DFT results

Calculations on BiLaNa2TeS3 in Pm, No. 6 (under uniaxial strain of +0.5% in the [001] direction) with DFT-PBEsol yield a minimum optical phonon frequency ω_min at the Γ point (imaginary modes negative) of 48.97 1/cm, an average high-frequency dielectric constant of 7.641 and a long-wavelength refractive index n∞ averaged over polarisation directions of 2.764. With DFT-PBEsol, we obtain for Sc6As2PS3 in C2/m, No. 12 a minimum optical phonon frequency ω_min at the Γ point (imaginary modes negative) of 123.6 1/cm.